At the BEEF-vdW on rescaled rev-vdW-DF2 geometries level, B in-diffusion at Si-terminated NiSi$_2$(111) (2.0 B atoms/nm², from its most stable site on the surface to that up to 2.58 Å deep) (remark: not checked against measurements; a lower route may have been missed; the saddle leads to a state with a displaced host atom) shows an overall barrier (without zero-point energy) of 0.74 eV.
At the rev-vdW-DF2//r2SCAN+rVV10 level, the reaction N-H* + Mg(EtCp)2 → N-Mg(EtCp)* + EtCpH (first ligand exchange) on β-phase Si$_3$N$_4$(0001) at coverages of 6.0 NH$_2$ nm⁻² and 6.0 NH nm⁻² (1.50 nm² cell) (remark: r2SCAN+rVV10 missed its lab check on barriers; includes a rearrangement after desorption) shows an overall barrier (largest rise from any state to a later one, desorption included) of 1.20 eV.
According to ωB97M-V//r2SCAN+rVV10, the ligand transfer F* + TiCl4 → Cl* + TiFCl3, which hands Cl to a top Cd atom (originally bonded to 7 F) on (111) facet of CdF$_2$ (1.50 nm² cell) (remark: r2SCAN+rVV10 missed its lab check on barriers; a higher saddle may lie on the way; a more strongly bound state lies off this path) has an overall barrier (largest rise from any state to a later one, desorption included) of 1.12 eV.
At the r2SCAN+rVV10 on rescaled rev-vdW-DF2 geometries level, outward N diffusion at the Si/Ti-terminated (131) facet of C54-TiSi$_2$ (axes a < b < c, the most weakly bound atom of an adsorbed layer of 9.5 N atoms/nm² (7 per cell), with the others left on the surface, from its most stable site up to 2.15 Å deep to that on the surface) (remark: not checked against measurements; the layer reconstructs the surface, and other reconstructions may be lower; a lower route may have been missed) shows an overall barrier (without zero-point energy) of 2.29 eV.